Simulation summary

Calculations on calcium cadmium copper oxide (CaCdCu4O6) [#25] (+3% (100) biaxial strain, out-of-plane dimension fixed) with HSE yield a calculated band gap of 0.00 eV.

With HSE, we obtain for Sr2YS3 [P-3m1] a calculated band gap of 0.00 eV.

Calculations on SrBa4N2S2 [#12] with HSE yield a calculated band gap of 1.48 eV.

Calculations on BiCa2SbO6 [#148] with PBEsol+D3(BJ) yield a calculated band gap of 2.62 eV.

Calculations on SnSrSSe [#123] (with the lattice vectors of SrPbSSe) with HSE yield a calculated band gap of 0.54 eV.

Calculations on Al2GaPAs2 [#119] (under uniaxial strain of +2% in the [001] direction, other dimensions fixed) with SCAN yield a calculated band gap of 1.63 eV.

Calculations on GaAlBaSiSe6 [#1] with SOGGA11 yield a calculated band gap of 2.47 eV.

Calculations on rock-salt YAs [Fm-3m] with HSE yield a calculated band gap of 0.00 eV.

With rVV10, we obtain for ordered CdBr1.25Cl0.75 [#6] a calculated band gap of 2.49 eV.

Calculations on Ca3Al2As4 [C2/c] with r²SCAN yield a calculated band gap of 1.44 eV.

Calculations on potassium copper iridium hydride (K2CuIrH6) [#164] (+1% (0001) biaxial strain) with GW (G0W0 from r2SCAN) yield a calculated band gap of 3.30 eV.

Calculations on intermetallic MgZnSn [#194] with HSE yield a calculated band gap of 0.00 eV.